* α-quartz SiO2(10-10) with 7.6 vicinal silanols per nm², etch step (*O)3Si(OH) + HF(g) + NH3(g) → (*O)2SiF(OH) + *OH + NH3(g) (HF breaking the Si-O back bond, with NH3 as the proton's relay), 1.31 nm² supercell: RPBE//r2SCAN+rVV10 (remark: not checked against measurements; a better way to the gas may need less) desorption energy of the gas-phase product 0.08 eV